Computed values

## AgSn₄Se₅ in I4/m
r2SCAN+rVV10 results
shear modulus μ: 22 GPa
Young's modulus: 60 GPa

## NaLiCa2Mn2V4(PO4)6 in P1
r2SCAN+U results
shear modulus μ: 47 GPa
Young's modulus: 124 GPa

## Hf(CN₂)₂ in R3̄
DFT (r2SCAN) results
shear modulus μ: 18 GPa
Young's modulus: 48 GPa

## Sc₂Hf₅TiN₈ in P4/mmm
DFT (LDA) results
shear modulus μ: 190 GPa
Young's modulus: 466 GPa

## TiSi in Pnma
DFT (r2SCAN) results
shear modulus μ: 101 GPa
Young's modulus: 249 GPa

## CaMgAlPN₄ in P3₁
DFT (r2SCAN) results
shear modulus μ: 106 GPa
Young's modulus: 260 GPa

## TlInTaWO6 in Imma
DFT (r2SCAN) results
shear modulus μ: 89 GPa
Young's modulus: 224 GPa

## BaZr₉C₆O₆ in C2/m
DFT (r2SCAN) results
shear modulus μ: 76 GPa
Young's modulus: 190 GPa